- clean Cu(100), surface Cu atom (bonded to H and 8 Cu, and to Si of the adsorbate; 0.1 Å above the adsorbate-free surface's top heavy atom; Cu-Cu 2.45 to 2.68 Å, Cu-adsorbate Si 2.41 Å) beside reacted SiH4 (split into SiH2 (on Cu) and 2 × H (on Cu)), adsorbate coverage of 0.99 per nm²: PBEsol ΔSCF on r2SCAN+rVV10 geometries (remark: its lab check passed, but had no case like this; other products may be lower) EB(Cu 2p3/2) (EF = 0, calibrated to one experimental line) 932.95 eV, ΔBE(Cu 2p3/2) vs. the substrate peak 0.14 eV